DFT results

Compound  Symmetry  System  Functional  Remark  Lowest resonant phonon-scattering frequency (sharp or broad, from the scattering phase shifts) [THz]
α-beryllium monoxide  -  Ge dopant on a Be site (Ge_Be), charge state +2  PBEsol (partly with r2SCAN force constants) + T-matrix  not checked against measurements; the defect's scattering is probably a little low; a charged defect's resonance can depend on the cell's size  5.0
wurtzite aluminium nitride  -  As dopant on an Al site (As_Al), charge state -2, As relaxed off-center  PBEsol (partly with r2SCAN force constants) + T-matrix  not checked against measurements; the defect's scattering is probably a little low; a charged defect's resonance can depend on the cell's size; from a small supercell, whose images affect the defect strongly  2.6
4H-SiC  P63mc  Ca on C's site, 4H polytype, hexagonal (h) C site, charge +2, Ca relaxed off the site  r2SCAN + T-matrix  not checked against measurements; the defect's scattering is probably a little low; a charged defect's resonance can depend on the cell's size; rough, as its electronic state depends on the k-points  4.0
ZB indium monophosphide  -  N dopant on a P site (N_P), neutral charge state  PBEsol (partly with r2SCAN force constants) + T-matrix  not checked against measurements  2.7